{"formula": "AlTaC2", "sg": "P3m1", "xc": "DFT-PBE", "near-Fermi-level density of states (DOS, window half-width ≈ 0.2 eV) [states/eV per atom]": 0.124}
{"formula": "hexagonal Li6CS", "sg": "P-6m2", "case": "(0001) in-plane biaxial strain of -1.5%", "xc": "DFT-r2SCAN", "near-Fermi-level density of states (DOS, window half-width ≈ 0.2 eV) [states/eV per atom]": 0.096}
{"formula": "orthorhombic Sn2AsI", "sg": "Pmc21", "xc": "rev-vdW-DF2", "near-Fermi-level density of states (DOS, window half-width ≈ 0.2 eV) [states/eV per atom]": 0.201}
{"formula": "hexagonal CdSnSe2", "sg": "P-6m2", "xc": "r2SCAN+rVV10", "near-Fermi-level density of states (DOS, window half-width ≈ 0.2 eV) [states/eV per atom]": 0.197}
{"formula": "hexagonal MoVS2Se2", "sg": "P-6m2", "case": "biaxially strained by +1.5% in the (0001) plane, cell otherwise fixed", "xc": "PBE+D3(BJ)", "near-Fermi-level density of states (DOS, window half-width ≈ 0.2 eV) [states/eV per atom]": 0.405, "spin polarisation near the Fermi level [%]": -52.95, "largest local spin magnetic moment μ_spin [Bohr magnetons]": 0.670, "E_strain [meV atom⁻¹]": 5.294, "⟨σ∥⟩ (tension positive) [GPa]": 3.287}
{"formula": "hexagonal Yb", "sg": "P63/mmc", "xc": "DFT (LDA)", "remark": "doubtful", "near-Fermi-level density of states (DOS, window half-width ≈ 0.2 eV) [states/eV per atom]": 0.819}
{"formula": "gamma-TiCu", "xc": "DFT (LDA)", "near-Fermi-level density of states (DOS, window half-width ≈ 0.2 eV) [states/eV per atom]": 0.585, "average vF [10⁵ m/s]": 4.082, "energy difference ΔE with respect to the P-6m2 phase [meV atom⁻¹]": -235.2}
{"formula": "hexagonal Ge3C", "sg": "P63mc", "xc": "DFT-PBEsol", "near-Fermi-level density of states (DOS, window half-width ≈ 0.2 eV) [states/eV per atom]": 0.174}